Simulation summary

Q: What does transition-state theory on ωB97M-V//r2SCAN+rVV10 give for the reaction Mo(CO)6 → Mo(CO)5* + CO at a full inhibitor layer of butylamine (bound by BuNH2 + OH* → C4H10N* + H2O; 3.6 per nm²), less one molecule per cell, on amorphous Al2O3 with 7.2 OH per nm² (1.11 nm² cell, gas at 10 Pa) (remark: not checked against measurements; one patch of a glass that a learned potential made; the separated products may be too high; the slab has a lower form; with estimated vibrations)?
A: The Arrhenius activation energy of desorption of the gaseous product (250 °C) is 0.31 eV and the log10 of the rate constant of desorption of the gaseous product in s⁻¹ (250 °C) is 12.7.

Q: What does transition-state theory on optB88-vdW//r2SCAN+rVV10 give for the reaction O-H* + HfI4 → O-HfI3* + HI on TiN(111) + 1 ML O (next-layer N sites) + 1/3 ML H (on O) (in-plane cell area 0.93 nm², pressure of the gas 10 Pa) (remark: not checked against measurements)?
A: The Arrhenius activation energy of desorption of the gaseous product (250 °C) is 0.35 eV and the log10 of the rate constant of desorption of the gaseous product in s⁻¹ (250 °C) is 11.3.

Task: estimate the transition-state theory on r2SCAN+rVV10 result for the reaction C4H7O* + H2O → butanal + OH* at a full inhibitor layer of butanal (bound by butanal → C4H7O* + ½ H2; 4.0 per nm²) on bare W(110) (1.48 nm² cell, gas at 10 Pa) (remark: this method missed its lab check on layers' densities and losses; other bonds change too).
Answer: Arrhenius activation energy of desorption of the gaseous product (250 °C) 1.30 eV, log10 of the prefactor of desorption of the gaseous product in s⁻¹ (250 °C) 19.3 and log10 of the rate constant of desorption of the gaseous product in s⁻¹ (250 °C) 6.7

Q: What does transition-state theory on ωB97M-V//r2SCAN+rVV10 give for the reaction [C2H5O]* + MoO2Cl2 → Cl* + [C2H5O]MoO2Cl at a full inhibitor layer of ethanol (bound by EtOH + OH* → C2H5O* + H2O; 4.1 per nm²), less one molecule per cell, on amorphous TiO2 with 4.1×10¹⁴ OH/cm² (in-plane cell area 1.46 nm², pressure of the gas 10 Pa) (remark: not checked against measurements; in the adsorbed product the ligand only bridges to the surface; one patch of a glass that a learned potential made; with estimated vibrations)?
A: The Arrhenius activation energy of desorption of the gaseous product (400 °C) is 1.53 eV and the log10 of the rate constant of desorption of the gaseous product in s⁻¹ (400 °C) is 7.6.

Q: What does transition-state theory on ωB97M-V//r2SCAN+rVV10 give for the reaction O-H* + Hf(NMe2)4 → O-Hf(NMe2)3* + HNMe2 (Hf(NMe2)4 = tetrakis(dimethylamido)hafnium) at a full inhibitor layer of pivalic acid (bound by tBuCOOH + OH* → C5H9O2* + H2O; 2.8 per nm²), less one molecule per cell, on amorphous SiO2 with 4.1×10¹⁴ OH/cm² (in-plane cell area 1.45 nm², pressure of the gas 10 Pa) (remark: not checked against measurements; one patch of a glass that a learned potential made; the slab has a lower form; with estimated vibrations)?
A: The Arrhenius activation energy of desorption of the gaseous product (250 °C) is 0.73 eV and the log10 of the rate constant of desorption of the gaseous product in s⁻¹ (250 °C) is 9.8.

Q: What does transition-state theory on HSE06-D3(BJ)//r2SCAN+rVV10 give for the reaction OH* + pyrrole → NC4H4* + H2O on amorphous HfO2 with 6.7 OH per nm² (1.19 nm² cell, gas at 10 Pa) (remark: not checked against measurements; one patch of a glass that a learned potential made)?
A: The Arrhenius activation energy of desorption of the gaseous product (250 °C) is 0.86 eV and the log10 of the rate constant of desorption of the gaseous product in s⁻¹ (250 °C) is 7.9.

Q: What does transition-state theory on HSE06-D3(BJ)//r2SCAN+rVV10 give for the reaction C2H2N3* + H* → triazole at a full inhibitor layer of 1,2,4-triazole (bound by triazole + NH2* → C2H2N3* + NH3; 3.4 per nm²) on amorphous Si3N4 with 4.3 NH2 and 4.3 NH per nm² (1.16 nm² cell) (remark: r2SCAN+rVV10 missed its lab check on layers' densities and losses; its edge-sharing tetrahedra may be unusually reactive; one patch of a glass that a learned potential made; the slab has a lower form)?
A: The Arrhenius activation energy of desorption of the gaseous product (250 °C) is 2.04 eV and the log10 of the rate constant of desorption of the gaseous product in s⁻¹ (250 °C) is -1.7.

Q: What does transition-state theory on HSE06-D3(BJ)//r2SCAN+rVV10 give for the reaction O-H* + Hf(NMe2)4 → O-Hf(NMe2)3* + HNMe2 (Hf(NMe2)4 = tetrakis(dimethylamido)hafnium) at a full inhibitor layer of trimethoxy(propyl)silane (bound by Si(nPr)(OMe)3 + H* → SiC5H13O2* + CH4O; 1.6 per nm²), less one molecule per cell, on amorphous Ta2O5 with 4.7×10¹⁴ OH/cm² (in-plane cell area 1.27 nm², pressure of the gas 10 Pa) (remark: not checked against measurements; one patch of a glass that a learned potential made; the slab has a lower form; with estimated vibrations)?
A: The Arrhenius activation energy of desorption of the gaseous product (250 °C) is 0.61 eV and the log10 of the rate constant of desorption of the gaseous product in s⁻¹ (250 °C) is 12.4.

Task: estimate the transition-state theory on r2SCAN+rVV10 result for the reaction Ru(tmm)(CO)3 → Ru(tmm)(CO)2* + CO (Ru(tmm)(CO)3 = tricarbonyl(trimethylenemethane)ruthenium) at a full inhibitor layer of acetic acid (bound by AcOH + OH* → C2H3O2* + H2O; 3.4 per nm²) on amorphous WO3 with 4.1 OH/nm² (model of the native oxide on W) (in-plane cell area 1.46 nm², pressure of the gas 10 Pa) (remark: not checked against measurements; one patch of a glass that a learned potential made; with estimated vibrations).
Answer: Arrhenius activation energy of desorption of the gaseous product (250 °C) 0.33 eV, log10 of the prefactor of desorption of the gaseous product in s⁻¹ (250 °C) 14.1 and log10 of the rate constant of desorption of the gaseous product in s⁻¹ (250 °C) 10.9

Q: What does transition-state theory on optB88-vdW//r2SCAN+rVV10 give for the reaction O-H* + MoOF4 → O-MoOF3* + HF on model native oxide of Cu: Cu2O(100), bridging OH coverage 5.6 per nm² (in-plane cell area 1.43 nm², pressure of the gas 10 Pa) (remark: not checked against measurements)?
A: The Arrhenius activation energy of desorption of the gaseous product (250 °C) is 0.33 eV and the log10 of the rate constant of desorption of the gaseous product in s⁻¹ (250 °C) is 12.3.